Computed values

crystal; symmetry; case; method; remark; result
PdCaP; P6_3/mmc; on the lattice of SrPdP; TM; -; density of states within about 0.2 eV of the Fermi level 0.533 states/eV per atom
V4N3; I4/mmm; -; DFT-PBEsol; -; density of states within about 0.2 eV of the Fermi level 0.661 states/eV per atom
PtCo3Al; Imm2; on the lattice of PtCu3Al; DFT-HSE06; -; "density of states within about 0.2 eV of the Fermi level 0.248 states/eV per atom; spin polarisation near the Fermi level -1.39 %; largest spin moment on one atom 2.345 μB"
AlPt6Y2; C2/m; +1.5% biaxial strain in the (001) plane, other dimensions held; DFT-PBEsol; -; "density of states within about 0.2 eV of the Fermi level 0.440 states/eV per atom; energy relative to the unstrained cell 9.988 meV/atom; mean in-plane stress, positive in tension 5.869 GPa"
Fe2AsI; R3m; at 6 GPa; DFT (LDA); -; "density of states within about 0.2 eV of the Fermi level 1.123 states/eV per atom; mean Fermi velocity 1.407 10⁵ m/s; spin polarisation near the Fermi level -5.75 %; largest spin moment on one atom 1.105 μB"
Hf3Mo2C3N2; I4/mmm; -; DFT-HSE06; -; density of states within about 0.2 eV of the Fermi level 0.338 states/eV per atom
dimanganese phosphide; I4/mcm; -; DFT-r2SCAN; -; density of states within about 0.2 eV of the Fermi level 1.051 states/eV per atom
HfTaCr2C4; R-3m; -; DFT-r2SCAN; -; "density of states within about 0.2 eV of the Fermi level 0.331 states/eV per atom; spin polarisation near the Fermi level 54.20 %; largest spin moment on one atom 2.406 μB"
Fe6AlGe; P-6m2; spins alternating (0001) planes; optPBE-vdW; -; "density of states within about 0.2 eV of the Fermi level 1.308 states/eV per atom; spin polarisation near the Fermi level 0.28 %; largest spin moment on one atom 1.777 μB; energy relative to the ferromagnetic start 124.5 meV per Fe atom"
GdNiO2; P4/mmm; at 12 GPa; TASK; -; "density of states within about 0.2 eV of the Fermi level 0.150 states/eV per atom; spin polarisation near the Fermi level 21.89 %; largest spin moment on one atom 6.763 μB"
Ru2VCr2N5; R3m; -; mBEEF; doubtful; "density of states within about 0.2 eV of the Fermi level 0.566 states/eV per atom; spin polarisation near the Fermi level -28.98 %; largest spin moment on one atom 2.781 μB"
Cd3GeTe4; Pm-3m; -; DFT-r2SCAN; -; density of states within about 0.2 eV of the Fermi level 0.264 states/eV per atom
ruthenium dioxide; C2/m; +1% biaxial strain in the (001) plane; TASK; -; density of states within about 0.2 eV of the Fermi level 0.491 states/eV per atom
Zn2Zr5Hf3; Amm2; -; DFT-r2SCAN; -; density of states within about 0.2 eV of the Fermi level 1.063 states/eV per atom
niobium disulfide; P-6m2; at 2 GPa; r2SCAN+D3(BJ); -; "density of states within about 0.2 eV of the Fermi level 0.847 states/eV per atom; mean Fermi velocity 2.518 10⁵ m/s"
B2 RhAl; Pm-3m; +1% biaxial strain in the (110) plane; TPSS; -; "density of states within about 0.2 eV of the Fermi level 0.309 states/eV per atom; mean Fermi velocity 5.217 10⁵ m/s; energy relative to the unstrained cell 3.049 meV/atom; mean in-plane stress, positive in tension 3.628 GPa"
Ni4AgCuAl2; R-3m; -; DFT-r2SCAN; -; density of states within about 0.2 eV of the Fermi level 0.547 states/eV per atom
ZrS; P4/nmm; -1.5% biaxial strain in the (110) plane; LAK; -; "density of states within about 0.2 eV of the Fermi level 0.651 states/eV per atom; mean Fermi velocity 4.366 10⁵ m/s; energy relative to the unstrained cell 6.920 meV/atom; mean in-plane stress, positive in tension -4.094 GPa"
perovskite-type Mn4C; Pm-3m; +1.2% uniaxial strain along [001]; DFT (LDA); doubtful; "density of states within about 0.2 eV of the Fermi level 0.871 states/eV per atom; spin polarisation near the Fermi level 51.85 %; largest spin moment on one atom 2.751 μB; magnetocrystalline anisotropy (positive for an easy axis) -0.003 meV/atom; magnetocrystalline anisotropy per volume (positive for an easy axis) -0.043 MJ/m³; orbital moment of the most magnetic element 0.025 μB"
NiTa3; Pm-3n; on the lattice of Ta3Ru; OFR2; doubtful: the average over energy may be far from the value at the Fermi level itself, and can even change the other way; density of states within about 0.2 eV of the Fermi level 0.990 states/eV per atom
In3Zr; I4/mmm; -; DFT-PBEsol; -; "density of states within about 0.2 eV of the Fermi level 0.356 states/eV per atom; mean Fermi velocity 6.293 10⁵ m/s; shear modulus (Hill average) 55.13 GPa; Young's modulus (Hill average) 136.8 GPa; elastic constant C11 145.9 GPa; elastic constant C12 80.58 GPa"
Cu7Co2; P-31m; -; DFT-PBEsol; -; "density of states within about 0.2 eV of the Fermi level 0.552 states/eV per atom; spin polarisation near the Fermi level -36.02 %; shear modulus (Hill average) 70.62 GPa; Young's modulus (Hill average) 187.6 GPa; elastic constant C11 312.7 GPa; elastic constant C12 137.5 GPa"
Ga4N3P; R3m; -; MN15-L; -; density of states within about 0.2 eV of the Fermi level 0.047 states/eV per atom
TiCo2As2; P-3m1; -; DFT-HSE06; -; density of states within about 0.2 eV of the Fermi level 0.360 states/eV per atom